Computed values

## Mn3Si2O25P6 (0001) (R-3c), on: anion
r2SCAN+U results
H adsorption energy at an anion site: -3.35 eV

## Sn2CaLi2Te4 (R-3m)
r2SCAN results
remark: with spin-orbit coupling
energy above the convex hull of competing phases: 52 meV/atom

## Pt4IrNi3Ta4 (Pm)
r2SCAN results
volumetric mass density: 17.33 g/cm3
energy above the convex hull of competing phases: 38 meV/atom
atomisation energy per atom: 6.91 eV per atom
Fermi-level density of states: 0.32 per eV per atom

## wolframite nickel tungstate
HSE06, on the structure from r2SCAN+U, of the electrons alone, at long wavelengths results
optical anisotropy Δn: 0.129
real part of the refractive index: 2.223